Formula  Space group  System  Method  Remark  Result  measured
monoclinic AgCu3Au4Sn4  C2/m, No. 12  (010) slab, film 6.5 angstroms in thickness  GGA-PBEsol  -  surface energy 0.75 J/m2  -
hexagonal Ti2CuAl3  P6_3/mmc, No. 194  -  GGA-PBEsol  -  density of states within about 0.4 eV of the Fermi level 0.809 states/eV per atom; spin polarisation near the Fermi level -7.03 %; shear modulus (Hill average) 94.14 GPa; Young's modulus (Hill average) 226.0 GPa; elastic constant C11 254.4 GPa; elastic constant C12 53.13 GPa  -
In8Te2Se3S3  -  sheet  GGA-PBEsol  doubtful  electron affinity 4.24 eV  -
tetragonal NbVO5  P4/nmm, No. 129  (100) slab, film 16.9 angstroms in thickness  GGA-PBEsol  -  calculated band gap 1.54 eV  -
hexagonal SrMgCu2  P6_3/mmc, No. 194  -  HISS  -  density of states within about 0.4 eV of the Fermi level 0.389 states/eV per atom  -
Sc3Si5  P1  neutral Si vacancy (6-fold site), 32-atom cell  r²SCAN  -  density of states within about 0.4 eV of the Fermi level 0.348 states/eV per atom  -
BiInSe3  Pnma  (001) surface, 13.5 Å film  HSE03+SOC  -  calculated smallest direct gap 1.545 eV  -
Pt4Ag  C2/m  (110) surface, 7.8 Å film  vdW-DF-cx  -  density of states within about 0.2 eV of the Fermi level 1.590 states/eV per atom  -
TaVSi  P4/nmm  -  HSE  -  density of states within about 0.2 eV of the Fermi level 0.394 states/eV per atom  -
trigonal Ru5Co3  P3m1, No. 156  -  GGA-PBEsol  -  formation energy 0.10 eV/atom  -
NiBiO4  I41md  (110) surface, 4.7 Å film  HISS  -  calculated band gap 2.45 eV  -
trigonal ordered Hf0.8Zr0.2Se1.2Te0.8  P3m1, No. 156  antimony dopant on a tellurium site (site 2 of 4), sublattice concentration 1/12  rVV10  -  density of states within about 0.4 eV of the Fermi level 0.267 states/eV per atom  -
orthorhombic V2MoB4  Immm, No. 71  (100) slab, film 6.0 angstroms in thickness  r²SCAN  -  density of states within about 0.2 eV of the Fermi level 0.494 states/eV per atom  -
BaAg3Sb2  P-1  neutral Ag vacancy (next to 7 Ag and 3 Sb), 24-atom cell  GGA-PBEsol  -  density of states within about 0.4 eV of the Fermi level 0.251 states/eV per atom  -
tetragonal CrTaC2  P4/mmm, No. 123  (110) slab, film 6.5 angstroms in thickness  GGA-PBEsol  doubtful  magnetic moment 0.40 μB/atom  -
rhombohedral ReAgF6  R-3, No. 148  manganese dopant on a rhenium site, sublattice concentration 1/4  r²SCAN  -  substitution energy -1.42 eV  -
orthorhombic VAlF5  Immm, No. 71  (001) slab, film 3.8 angstroms in thickness  HSE  -  largest spin moment on one atom 2.519 μB  -
rhombohedral AcRhH6  R-3m, No. 166  nickel dopant on a rhodium site, sublattice concentration 1/4  DD-r2SCANH  -  calculated widest gap near the Fermi level 2.388 eV; calculated gap between filled and empty levels 0.000 eV  -
triclinic La8CuSn2  P-1, No. 2  (010) slab, film 19.3 angstroms in thickness  GGA-PBEsol  -  mean distance to the nearest neighbour 3.071 Å; distance between the film's outermost nuclei 17.87 Å; shortest distance between two atoms 2.793 Å  -
orthorhombic ordered Sn0.25Ge0.75Te  Amm2, No. 38  -  r2SCAN+rVV10  -  calculated band gap 0.00 eV  -
monoclinic Ga2Al3O8  C2/m, No. 12  (110) slab, film 14.5 angstroms in thickness  HSE  -  work function 7.13 eV  -
orthorhombic ScInZnSe3  Cmcm, No. 63  (110) slab, film 11.2 angstroms in thickness  GGA-PBEsol  -  surface energy 0.46 J/m2  -
cubic RhGaSb  F-43m, No. 216  -  WC  -  density of states within about 0.4 eV of the Fermi level 0.407 states/eV per atom  -
AlB2-type VB2  P6/mmm  (10-11) surface, 7.8 Å film  HSE  -  calculated band gap 0.00 eV  bulk VB2 (P6/mmm): band gap 0 eV (a metal, no gap)